Ta3Ti3WCo5 in Imm2 was studied in r2SCAN (remark: doubtful: it includes the strain energy of another functional's geometry), where its energy of mixing from Ti6WCo5 and Ta6WCo5 in the Immm structure equals 10.51 meV/atom.
Within r²SCAN+D4, a neutral P vacancy defect (site 2 of 2) in ordered Ga$_{0.5}$Al$_{0.5}$P$_{0.75}$Sb$_{0.25}$ in Amm2 (relative to the pure elements, supercell of 32 atoms) (remark: doubtful: it includes the strain energy of another functional's geometry) is found to have a formation energy of 4.27 eV.
Se replacing Ni in NiAl$_2$O$_4$ (nickel aluminum oxide) in I4$_1$/amd (site fraction 1/4) was studied in PBEsol+DMFT, where its largest lasting moment of a d shell in the paramagnet equals 1.918 μB and its largest instantaneous moment of a d shell equals 1.941 μB.
Within PBEsol+DMFT, the (110) surface of FePt8 in I4/mmm (11.7 Å film) is found to have a largest lasting moment of a d shell in the paramagnet of 2.976 μB and a largest instantaneous moment of a d shell of 3.105 μB.
Within HISS, the (100) surface of Zr2Sn in Pnma (11.8 Å film) (remark: doubtful: it includes the strain energy of another functional's geometry) is found to have a surface energy of 1.82 J/m².
Within PBEsol, a neutral Se vacancy defect (site 7 of 8) in Ti$_2$NbMoSe$_8$ (titanium niobium molybdenum selenide) in Cm (calculated in a cell of 24 atoms) is found to have a density of states within about 0.4 eV of the Fermi level of 0.561 states/eV per atom, a net spin moment of the cell of 0.000 μB and a largest spin moment on one atom of 0.000 μB.
Within MS0, the (110) surface of Zr5RuFe4 in P4/mmm (8.9 Å film) is found to have a density of states within about 0.2 eV of the Fermi level of 0.569 states/eV per atom, a spin polarisation near the Fermi level of -28.94 % and a largest spin moment on one atom of 1.470 μB.
A neutral Zn-on-Sn antisite (site 2 of 3) in Sr2CaZn3Sn4 in P-4m2 (30-atom cell, from the pure elements) was studied in MS-B86bl (remark: doubtful: it includes the strain energy of another functional's geometry), where its formation energy equals 0.37 eV.